Formula  Space group  Case  Theory  Remark  Mean electron effective mass [electron masses]
rhombohedral CaCN2  R-3m  -  SCAN  -  0.59
La2O2Se  P-3m1  +2% uniaxial strain along [0001]  LDA  -  0.80
Sn2NBr  -  sheet, -0.8% in-plane uniaxial strain perpendicular to the shortest lattice vector  PBE  doubtful  0.25
InGaAlP3  P3m1  +1.2% shear strain between [1-100] and [0001]  GLLB-SC  -  0.14
hexagonal AgIO3  P63  -  PBE  -  0.84
tetragonal hafnium zirconium oxide HfZrO4  P-4m2  under biaxial strain of -1.6% in the (001) plane  LDA  -  0.87
rhombohedral Al4C3  -  under biaxial strain of +3.6% in the (11-20) plane  PBEsol  doubtful  0.34
trigonal Sc2Ge2Te5  P-3m1  (0001)-plane biaxial strain: +3%, cell clamped out of plane  LDA  -  1.02